Q: What does MS2 give for Mg3HgSe2Te2 (Pmmm)?
A: The volume is 24.0 Å³/atom.

Q: What does MACE-MPA-0 (machine-learned potential) give for HfTiSi4 (Amm2) (under biaxial strain of -2.4% in the (010) plane)?
A: The volume is 14.8 Å³/atom.

Q: What does DFT-LDA give for W4SeTe7 (Pm)?
A: The volume is 23.9 Å³/atom.

Q: What does DFT (PBE) give for AgInCr2O8 (I-4) (under biaxial strain of +0.8% in the (001) plane) (remark: doubtful)?
A: The volume is 12.0 Å³/atom.

Task: estimate the DFT (PBE) result for BaZrCo2Zn8 (P-6m2) (spin-unpolarized).
Answer: volume 16.7 Å³/atom

Q: What does GFN1-xTB (tight binding) give for Zr3NbSe8 (Pmm2) (remark: doubtful: it relaxed to a cell whose proportions differ from the given one's by over 8%)?
A: The volume is 23.9 Å³/atom.

Q: What does PET-OMAD-S (machine-learned potential) give for ZrTi6N7 (R-3m) (+0.75% [1-100] uniaxial strain)?
A: The volume is 9.7 Å³/atom.

Task: estimate the PET-MAD-S 1.6 (machine-learned potential) result for WMoO6 (Pmm2) (under an applied pressure of 20 GPa).
Answer: volume 12.6 Å³/atom